Q: What does r²SCAN+rVV10 give for the band of the B-O stretch of O bonded to B and Si (one mode per cell) at the reacting site after the step O-SiMe3* + BCl3 → O-BCl2* + SiMe3Cl (earlier: SiMe3(NMe2) binds at O-H and loses NMe2 as HNMe2) on SiO2(101) (α-cristobalite, 4.9 single silanols/nm²) (1.6 nm² cell) (remark: such values missed their lab check in r2SCAN+rVV10; the product may have lower forms)?
A: The harmonic wavenumber is 1424 cm-1 and the harmonic wavenumber with D in place of H is 1424 cm-1.